r2SCAN+rVV10//rev-vdW-DF2 predicts that the reaction MoCl₂* + H* → MoCl* + HCl* on the Mo(110) surface (remark: the same calculation in rev-vdW-DF2 missed its lab check; probably too high; only an estimate, as no saddle converged) has an Ea relative to separately adsorbed reactants of 3.28 eV.

RPBE//rev-vdW-DF2 predicts that the reaction Ru(cymene)* + O* → Ru* + cyclo[C(CH(CH3)2)CHCHC(CH3)(O)CHCH]* on Ru(10-11) (cymene: p-cymene) (remark: the saddle is only one stage's, and another may be higher; DFT didn't follow the whole path) has an Ea relative to separately adsorbed reactants of 2.96 eV.

RPBE//rev-vdW-DF2 predicts that the reaction CHCHCHCHCH* + O* → CHCHCHCHC* + OH* on Ir(111) has an Ea relative to separately adsorbed reactants of 1.40 eV.

rev-vdW-DF2 predicts that the reaction Rh(acac)2* + O* → Rh(acac)* + CH3C(O)2CHC(CH3)O* on Rh(211) (acac: acetylacetonate) (remark: this method missed its lab check; DFT didn't follow the whole path; further bonds break past the saddle) has an Ea relative to separately adsorbed reactants of 1.76 eV.

rev-vdW-DF2 predicts that the NiCl₂* + Si* -> NiCl* + SiCl* step on the Si-terminated NiSi₂(111) slab (remark: this method missed its lab check; the path may rise further; the barrier may be too low, as DFT didn't follow the whole path; a lower minimum lies just before the saddle; only an estimate, as no saddle converged) has an Ea relative to separately adsorbed reactants of 0.16 eV.